Computed values

With DFT (r2SCAN), we obtain for C₃Ce₂Ni₅ (space group P4/mbm) a bulk modulus B of 151 GPa.

Calculations on Cs₂GeO₂ (space group P-1) with r2SCAN+rVV10 yield a shortest Ge–O bond length of 1.78 angstrom and a shortest Cs–O bond length of 2.92 angstrom.

Calculations on Bi₅In₂O₁₂ (space group C2/m) with DFT (r2SCAN) yield a B of 115 GPa.

With DFT (r2SCAN), we obtain for RhPt3Zn (space group Cmcm) a V/N of 14.6 Å³ per atom.

With DFT (r2SCAN), we obtain for AgCrIO₆ (space group P-31c) a V/N of 12.3 Å³ per atom.

Calculations on ScGa2Cl5 (space group C2/c) with r2SCAN+rVV10 shifted to the HSE06 gap yield a threshold energy for direct absorption of 1 per micrometer of 3.36 eV, a calculated absorption onset relative to the band gap of 0.06 eV, a threshold energy for direct absorption of 10 per micrometer of 3.74 eV, an absorption coefficient at 589 nm from direct transitions of 0.00 per μm and a photovoltaic efficiency limit of a 0.5 μm film from direct optical transitions of 1.8 %.

With DFT (r2SCAN), we obtain for Al₄PdSi₃Sr₂ (space group P-4m2) a Fermi-level density of states of 0.22 per eV per atom.

Calculations on AgS₂ (space group Cc) with DFT (r2SCAN) yield a hole band mass in a direction inclined at 3° to [100] of 0.84 mₑ, a hole mass along the b-axis of 1.5 mₑ and a hole effective mass at 3 degrees from the direction perpendicular to the ab plane of 3.0 mₑ.

Calculations on cadmium monosulfide (space group I4/m) with r2SCAN+rVV10 shifted to the HSE06 gap yield a long-wavelength limit of the optical refractive index n_∞ of 2.14, an optical dielectric constant of 4.59, a RI at 589 nm of 2.29, a birefringence Δn at long wavelengths of 0.008, a birefringence Δn at 589 nm of 0.026 and a threshold energy for direct absorption of 1 per micrometer of 2.40 eV. As measured, CdS (P63mc) has a size of the birefringence of 0.018 (single crystal, at 650 nm). As measured, CdS (greenockite, P63mc) has a refractive index of 2.506 (at 589 nm). As measured, CdS (wurtzite, P63mc) has an electronic permittivity of 5.4.

With DFT (r2SCAN), we obtain for Au₆Pd₂Ta (space group C2/m) a reflectance trough wavelength of 630 nm and a R at the reflectance dip of 54 %.

Calculations on Y2CoNi3 (space group R-3m) with DFT (r2SCAN) yield a V/N of 15.2 Å³ per atom.

With DFT (r2SCAN), we obtain for NpTa2N5 (space group Cmcm) a V/N of 13.8 Å³ per atom.